When H2HgNCl in Pmma, orthorhombic ([010] axis strained uniaxially by +1%) is calculated with DD-r2SCANH, the computed band gap is 5.0 eV.
We ran BLYP on Ba4SrAu2S7O in Cm, monoclinic (biaxial ε∥ = +1.5%, (100) plane) and found that its computed band gap is 0.4 eV.
When TiAlSe in P4/nmm, tetragonal is calculated with PBEsol+DMFT, the computed band gap is 0.0 eV.
When CdSc2ZrO in P4/mmm, tetragonal (in the MgSc2ZrO lattice) is calculated with HISS, the computed band gap is 0.0 eV.
When TaVW2 in P2/m, monoclinic (in the TaNbW2 lattice) is calculated with PBEsol, the computed band gap is 0.0 eV.
We ran HSE06 on GaAsO4 in Cmmm (remark: doubtful: two programs disagree under PBEsol) and found that its computed band gap is 3.0 eV.
When GeSi5 in Imm2, orthorhombic (at 4 GPa) is calculated with HSE06, the computed band gap is 1.1 eV.
We ran vdW-DF2 on KInH2F4 in I422 and found that its computed band gap is 3.6 eV.